When the (10-11) face of Er3PdCu (No. 146) is calculated with r2SCAN, the surface energy is 1.1 J/m2.
When the (013) surface of Ho2Ni2Cu (Immm) (no spin) is calculated with r2SCAN, the surface energy is 1.4 J/m2.